Simulation summary

## Y2MgGa2 in P4/mbm
r2SCAN, for the best-conducting or the mean polarisation results
energy of the lowest plasmon for the best-conducting or the mean polarisation: 13.33 eV

## Li2Mg2In in R3m
r2SCAN, for the best-conducting or the mean polarisation results
remark: above a zero of ε1 at 1.09 eV that is too damped to count
energy of the lowest plasmon for the best-conducting or the mean polarisation: 11.12 eV

## SrZnSb2 in P4/nmm, wavelength: 555, thickness: 10
PBEsol, for the best-conducting or the mean polarisation results
remark: above a zero of ε1 at 1.54 eV that is too damped to count
energy of the lowest plasmon for the best-conducting or the mean polarisation: 13.24 eV

## Li3Au3GeBi2 in Imm2
r2SCAN, for the best-conducting or the mean polarisation results
energy of the lowest plasmon for the best-conducting or the mean polarisation: 2.67 eV

## Ba2Mg2Hg in I4/mmm
r2SCAN, for the best-conducting or the mean polarisation results
energy of the lowest plasmon for the best-conducting or the mean polarisation: 6.55 eV

## Zn3F7 in Cmmm
r2SCAN+rVV10, for the best-conducting or the mean polarisation results
energy of the lowest plasmon for the best-conducting or the mean polarisation: 2.63 eV

## CaZnGa in P-6m2
r2SCAN, for the best-conducting or the mean polarisation results
remark: above a zero of ε1 at 2.59 eV that is too damped to count
energy of the lowest plasmon for the best-conducting or the mean polarisation: 5.11 eV

## Li13Cu4Cl9 in Cmmm, wavelength: 729, thickness: 10
r2SCAN, for the best-conducting or the mean polarisation results
energy of the lowest plasmon for the best-conducting or the mean polarisation: 2.27 eV

## MgIr2 in P63/mmc
r2SCAN, for the best-conducting or the mean polarisation results
remark: above a zero of ε1 at 0.81 eV that is too damped to count
energy of the lowest plasmon for the best-conducting or the mean polarisation: 16.74 eV

## Sc2TiPt3 in P-3m1, wavelength: 633, thickness: 10
PBEsol, for the best-conducting or the mean polarisation results
remark: above a zero of ε1 at 2.42 eV that is too damped to count
energy of the lowest plasmon for the best-conducting or the mean polarisation: 12.30 eV

## NaPd3SnSi in Imm2
r2SCAN, for the best-conducting or the mean polarisation results
energy of the lowest plasmon for the best-conducting or the mean polarisation: 13.23 eV

## beta1-Cu3Al
r2SCAN, for the best-conducting or the mean polarisation results
energy of the lowest plasmon for the best-conducting or the mean polarisation: 2.46 eV